With r²SCAN, we obtain for BaRu4Si4 in P4_2/n an unsigned quadrupole coupling constant (QCC) of Ru of 26.4 MHz, a highest pure quadrupole resonance frequency of ruthenium of 7.11 MHz, an electric field gradient (EFG) V_zz at silicon nuclei of 4.99 ×10²¹ V/m² and a η_Q(Si) of 0.88.
Calculations on CoMgMnO4 in P2/m with r²SCAN+U yield an unsigned quadrupole coupling constant (QCC) of Co of 104 MHz, a highest pure quadrupole resonance frequency of cobalt of 21.7 MHz, an electric field gradient (EFG) V_zz at manganese nuclei of 2.21 ×10²¹ V/m², a η_Q(Mn) of 0.73, an unsigned quadrupole coupling constant (QCC) of Mn of 17.6 MHz and a highest pure quadrupole resonance frequency of manganese of 4.87 MHz.
Calculations on AlBCr in Cmcm with r²SCAN yield an unsigned quadrupole coupling constant (QCC) of Al of 2.84 MHz, a highest pure quadrupole resonance frequency of aluminum of 0.811 MHz, an electric field gradient (EFG) V_zz at boron nuclei of 0.31 ×10²¹ V/m², a η_Q(B) of 0.35, an unsigned quadrupole coupling constant (QCC) of B of 0.302 MHz and a highest pure quadrupole resonance frequency of boron of 0.154 MHz.
Calculations on CuNSc3 in Cmcm with r²SCAN yield an unsigned quadrupole coupling constant (QCC) of N of 0.218 MHz and a highest pure quadrupole resonance frequency of nitrogen of 0.209 MHz.
With r²SCAN, we obtain for RuTa3V in C2/m an unsigned quadrupole coupling constant (QCC) of Ru of 46.9 MHz and a highest pure quadrupole resonance frequency of ruthenium of 13.5 MHz.
With r²SCAN+rVV10, we obtain for Br2Cl6Na in C2/c an unsigned quadrupole coupling constant (QCC) of Br of 826 MHz and a highest pure quadrupole resonance frequency of bromine of 422 MHz.
With r²SCAN, we obtain for MgMn6Sn6 in P6/mmm an unsigned quadrupole coupling constant (QCC) of Mn of 37.5 MHz and a highest pure quadrupole resonance frequency of manganese of 10.5 MHz.
With r²SCAN, we obtain for Ge2PdPt in P-3m1 an unsigned quadrupole coupling constant (QCC) of Ge of 16.8 MHz and a highest pure quadrupole resonance frequency of germanium of 2.80 MHz.
With r²SCAN+rVV10, we obtain for In3Na4SbSe8 in R-3m an unsigned quadrupole coupling constant (QCC) of Sb of 13.6 MHz and a highest pure quadrupole resonance frequency of antimony of 4.09 MHz.
With r²SCAN, we obtain for Al2MnTi in Cmcm an unsigned quadrupole coupling constant (QCC) of Mn of 33.3 MHz, a highest pure quadrupole resonance frequency of manganese of 9.00 MHz, an electric field gradient (EFG) V_zz at aluminum nuclei of 1.50 ×10²¹ V/m², a η_Q(Al) of 0.01, an unsigned quadrupole coupling constant (QCC) of Al of 5.33 MHz and a highest pure quadrupole resonance frequency of aluminum of 1.60 MHz.
With r²SCAN+rVV10, we obtain for Rb2MnZrS4 in Fddd an unsigned quadrupole coupling constant (QCC) of Mn of 27.9 MHz, a highest pure quadrupole resonance frequency of manganese of 8.32 MHz, an electric field gradient (EFG) V_zz at zirconium nuclei of -5.87 ×10²¹ V/m², a η_Q(Zr) of 0.73, an unsigned quadrupole coupling constant (QCC) of Zr of 25.0 MHz and a highest pure quadrupole resonance frequency of zirconium of 6.91 MHz.
Calculations on As2BCs3 in C2/c with r²SCAN+rVV10 yield an unsigned quadrupole coupling constant (QCC) of As of 22.9 MHz and a highest pure quadrupole resonance frequency of arsenic of 12.0 MHz.